Simulation summary

Calculations on the (11-20) face of lithium magnesium hydride LiMgH3 (R-3) (5.0 Å thick) with rMGGAC yield a valence band maximum below the vacuum level of 5.18 eV. With r2SCAN+D3(BJ), we obtain for VPtSe4 (C2/m) a heat of formation of -0.59 eV/atom. Calculations on neutral V_Si (site 4 of 6) in Si3Ge2Sn (P1) (48-atom cell, chemical potentials of the pure elements) with MACE-MPA-0 (machine-learned potential) (remark: doubtful: a label or description may not fit the structure that was computed) yield a formation enthalpy of 0.81 eV. With SevenNet-l3i5 (machine-learned potential), we obtain for Gd_La in La3Pt2CuIn3 intermetallic (P31m) (substituted fraction x = 1/9) a ΔE_sub of 0.00 eV. With TM, we obtain for the zirconium vanadium molybdenum germanide Zr3VMo2Ge4 (Amm2) a volume per atom of 16.8 Å^3/atom. With HSE06 hybrid DFT, we obtain for the (100) face of ordered Mg0.2Cd0.8S (I-4m2) (6.2 Å thick) a surface energy of 0.47 J m⁻². With DFT (PBEsol), we obtain for the magnesium vanadium nitride MgVN2 (R-3m) a D(E) averaged from about 0.2 eV below to about 0.2 eV above EF of 0.572 states/eV per atom, an average Fermi velocity of 2.949 10⁵ m/s, a spin polarization around the Fermi energy of 8.60 % and a largest single-site spin moment (m_max) of 0.128 μB. With WC, we obtain for the (101) face of Pd5Ni intermetallic (P4/mmm) (7.9 Å thick) an E_vac − EF of 4.79 eV.